According to LDA, Zn3Cd2MgO6 (P3m1, no. 156) (+2% biaxial strain in the (0001) plane) (remark: doubtful: the gap is so narrow that the bands may be inverted) has a conduction-band effective mass of 0.11 m0.
At the PBEsol level, InY3N4 (I4/mmm, no. 139) shows a minimum optical phonon frequency ω_min at the Γ point (imaginary modes negative) of 119.0 1/cm.
At the MACE-MPA-0 (machine-learned potential) level, Mg6O5S (P2/m, no. 10) shows a polycrystalline shear modulus in the Voigt-Reuss-Hill approximation of 73.67 GPa and an isotropic Young's modulus in the Voigt–Reuss–Hill (VRH) scheme of 183.7 GPa.
At the PBE level, ZrGeSi2O8 (P2/m, no. 10) shows a harmonic mean of the directional hole effective masses of 1.623 m0.